| Compound | System | Theory | Remark | Adsorption energy of the intact molecule, negative when bound [eV] |
|---|---|---|---|---|
| amorphous SiO2 with 4.1 OH/nm² | MoO2Cl2 adsorbed on a full inhibitor layer of (dimethylamino)trimethylsilane (bound by SiMe3(NMe2) + H* → SiC3H9* + C2H7N; 2.8 per nm²), less one molecule per cell,, supercell area of 1.45 nm² | r2SCAN+rVV10 | not checked against measurements; one patch of a glass that a learned potential made; the slab has a lower form | -0.51 |